Simulation summary

## amorphous In-Ga-Zn oxide (In:Ga:Zn = 1:1:4), O atom (bonded to 1 In, 1 Ga and 2 Zn; 2.79 Å from the defect) at interstitial H (charge +1; as a hydroxyl; nearest metals Zn at 2.4 Å, Zn at 2.4 Å, Zn at 2.4 Å, Zn at 2.6 Å and In at 2.7 Å)
LAK on r2SCAN geometries results
remark: such values missed their lab check; a learned potential made the glass; includes a lasting rearrangement of the glass
¹⁷O quadrupole coupling C_Q (eQV_zz/h): -3.25 MHz

## a-Ga2O3, O atom (bonded to 3 Ga at 1.87 to 1.91 Å), melt-quench model no. 8, without defects
HSE06 on r2SCAN geometries results
remark: such values missed their lab check; a learned potential made the glass
¹⁷O quadrupole coupling C_Q (eQV_zz/h): 6.27 MHz